DFT results

Crystal  Symmetry  Case  Method  Remark  Result  measured
cubic PdIn  #198  (001) face, t_film = 5.2 Å  CHGNet 0.3.0 (machine-learned potential)  -  surface energy per unit area 0.31 J/m²  -
monoclinic K5AuCl4  #12  (010) face, t_film = 6.7 Å  HSE06  -  calculated band-gap energy 3.55 eV  -
Al2Se3  P3m1  sheet, 1 layer  rVV10  doubtful  IP 6.53 eV  -
tetragonal Ni4Cu3Al  #139  (100) face, t_film = 9.0 Å  PBEsol  -  surface energy per unit area 2.26 J/m²  -
tetragonal CaRhN  #131  Mn at the Rh position, 1 out of 8  LDA  doubtful: it includes the strain energy of another functional's geometry  substitution energy E_sub 0.34 eV  -
rhombohedral ScZrPSe  #160  (11-20) face, t_film = 3.7 Å  r2SCAN+rVV10  -  calculated band-gap energy 0.00 eV  -
In5SnSb3Te  P1  Ge substituting for In (site 5 of 5), 1 in 15  OFR2  doubtful: it includes the strain energy of another functional's geometry  substitution energy E_sub 1.27 eV  -
tetragonal Y4AsTe3  #139  -  r2SCAN  -  average volume per atom 28.3 Å^3/atom  -
Ta2MoAlN2  P21/m  neutral Mo vacancy, 24-atom cell, from the pure elements  HSE06  doubtful: it includes the strain energy of another functional's geometry  defect formation enthalpy ΔHf 1.79 eV  -
Sr2SiO4  P21/m  (010) surface, 14.2 Å film  PBEsol  -  calculated min. direct gap 3.772 eV  -
β′-MoO3  -  Ir at the Mo position (site 1 of 2), 1 out of 8  LDA  doubtful: it includes the strain energy of another functional's geometry  substitution energy E_sub 6.70 eV  -
tetragonal ordered Cs1.5Rb0.5Te  #115  neutral missing Te atom, 24-atom supercell, referenced to the pure elements  r2SCAN  -  defect formation enthalpy ΔHf 4.08 eV  -
monoclinic SnPtS2Te2  #6  neutral Sn-on-S antisite defect (next to 1 Pt and 2 Sn), 24-atom supercell, referenced to the pure elements  r2SCAN+D3(BJ)  -  defect formation enthalpy ΔHf 1.13 eV  -
trigonal Nb3Mn8Ir  #156  -  r2SCAN  -  density of states within about 0.4 eV of the Fermi energy 1.168 states/eV per atom  -
Hg2Al5In3Sb8Te2  Pm  -  sX-LDA  -  calculated band-gap energy 0.70 eV  -
RaSrBr4  R-3m  neutral Sr interstitial, 24-atom cell  MS0  -  total spin moment ms of the cell 2.001 Bohr magnetons; largest single-site spin moment (m_max) 0.273 Bohr magnetons  -
tetragonal CaHfV2O8  #119  (100) face, t_film = 7.0 Å  PBEsol+U  -  CBM depth below vacuum 4.20 eV  -
Fe-langasite Sr3Fe3Si2NbO14  -  In at the Si position, 1 out of 6  r2SCAN0  not the ground state; doubtful: the k-mesh, or the interpolation on it, may be too coarse  calculated widest DOS gap near the Fermi level EF 2.900 eV; calculated E_gap (HOMO-LUMO) 0.917 eV  -
rhombohedral Rh2Cu2Zn3  #166  (0001) face, t_film = 6.0 Å  LDA  -  density of states within about 0.2 eV of the Fermi energy 0.685 states/eV per atom  -
tetragonal CsAgCl2  -  (100) face, t_film = 7.4 Å  r2SCAN  -  calculated band-gap energy 3.00 eV  CsAgCl2 (Cmcm): optical gap 4.38 eV (powder, indirect, microcrystals grown with NaCl additive (Na/Ag = 0.5), Tauc plot)
monoclinic Zr4GaGe7  #5  -  HSE06  -  density of states within about 0.4 eV of the Fermi energy 0.196 states/eV per atom  -
tetragonal AgAlGeS4  #82  -  r2SCAN+D3(BJ)+SOC  -  calculated widest DOS gap near the Fermi level EF 2.569 eV; calculated E_gap (HOMO-LUMO) 2.569 eV  -
YTaCo4B4  P4/mmm  neutral B vacancy (5-fold site), 40-atom cell, from the pure elements  HSE06  doubtful: it includes the strain energy of another functional's geometry  defect formation enthalpy ΔHf 3.46 eV  -
hexagonal Hf2ZrNbN4  #187  -  HSEsol  -  density of states within about 0.4 eV of the Fermi energy 0.278 states/eV per atom  -